DFT results

Crystal; Case; Method; Remark; Result
amorphous In-Ga oxide (In:Ga = 1:2); "O atom (bonded to 2 In and 1 Ga; 2.65 Å from the defect) at interstitial H (charge +1; as a hydroxyl; nearest metals Ga at 2.3 Å, Ga at 2.4 Å, In at 2.8 Å, Ga at 3.0 Å and Ga at 3.0 Å)"; r²SCAN; "such values missed their lab check; a learned potential made the glass; the sign means little, as η is near 1"; "¹⁷O C_Q 4.96 MHz; electric field gradient asymmetry parameter 0.90"
a-In–Ga–Zn–O with cation ratio In:Ga:Zn = 2:1:3; "O atom (neighbours In at 2.15 Å (which has 6 O), In at 2.15 Å (6 O), In at 2.18 Å (5 O), In at 2.19 Å (5 O); 2.98 Å from the defect) at an O vacancy holding one H (charge +1; as H on metal; the missing O was bonded to 2 In and 2 Zn; nearest metals Zn at 2.0 Å, In at 2.3 Å, In at 2.3 Å, Zn at 3.0 Å and Zn at 3.1 Å)"; LAK on r²SCAN geometries; "such values missed their lab check; a learned potential made the glass"; "¹⁷O C_Q 1.79 MHz; electric field gradient asymmetry parameter 0.88"
amorphous GaZnO_x (Ga/Zn = 5/1); "O atom (bonded to 2 Ga; 3.73 Å from the defect) at interstitial H (charge -1; as a hydroxyl; nearest metals Ga at 2.4 Å, Ga at 2.5 Å, Ga at 2.8 Å, Ga at 3.0 Å and Ga at 3.2 Å)"; HSE06 on r²SCAN geometries; "such values missed their lab check; a learned potential made the glass; metals trap two of the electrons; includes a lasting rearrangement of the glass"; ¹⁷O C_Q 4.74 MHz
a-In–Ga–Zn–O with cation ratio In:Ga:Zn = 5:1:3; O atom (bonded to 2 In and 1 Zn at 1.89 to 2.12 Å), undefected host, quenched structure no. 5; r²SCAN; "such values missed their lab check; a learned potential made the glass"; "¹⁷O C_Q 4.29 MHz; electric field gradient asymmetry parameter 0.16"
a-In–Ga–Zn–O with cation ratio In:Ga:Zn = 3:2:1; "O atom (bonded to 2 Ga and 1 Zn; 3.82 Å from the defect) at an O vacancy (charge 0; the missing O was bonded to 3 In and 1 Zn; nearest metals In at 1.9 Å, Zn at 1.9 Å, In at 2.1 Å, In at 3.2 Å and Zn at 3.5 Å)"; r²SCAN; "such values missed their lab check; a learned potential made the glass; it may ionize in a larger cell"; "¹⁷O C_Q 5.02 MHz; electric field gradient asymmetry parameter 0.63"
amorphous In-Ga oxide (In:Ga = 2:1); "O atom (bonded to 3 In and 1 Ga; 2.43 Å from the defect) at an O vacancy holding one H (charge -1; as H on metal; the missing O was bonded to 2 In and 1 Ga; nearest metals Ga at 1.9 Å, In at 2.2 Å, In at 2.3 Å, In at 3.0 Å and In at 3.6 Å)"; HSE06 on r²SCAN geometries; "such values missed their lab check; a learned potential made the glass; it may ionize in a larger cell; metals trap two of the electrons, and in HSE06 such forms are almost never as stable as charge +1; includes a lasting rearrangement of the glass"; ¹⁷O C_Q -1.80 MHz
amorphous InGaO_x (In/Ga = 1/1); "O atom (bonded to 2 In and 1 Ga; 3.01 Å from the defect) at an O vacancy holding one H (charge +1; as H on metal; the missing O was bonded to 3 Ga; nearest metals Ga at 1.7 Å, Ga at 2.0 Å, Ga at 2.3 Å, Ga at 3.3 Å and In at 3.5 Å)"; HSE06 on r²SCAN geometries; "such values missed their lab check; a learned potential made the glass"; ¹⁷O C_Q 4.63 MHz
amorphous InZnO_x (In/Zn = 5/1); "O atom (bonded to 3 In; to 4 In without the defect; 2.07 Å from the defect) at interstitial H (charge -1; as a hydroxyl; nearest metals In at 2.5 Å, In at 2.5 Å, In at 2.6 Å, In at 2.9 Å and In at 2.9 Å)"; HSE06 on r²SCAN geometries; "such values missed their lab check; a learned potential made the glass; the structure isn't a minimum in HSE06; it may ionize in a larger cell; metals trap two of the electrons, and in HSE06 such forms are almost never as stable as charge +1; includes a lasting rearrangement of the glass"; ¹⁷O C_Q 5.97 MHz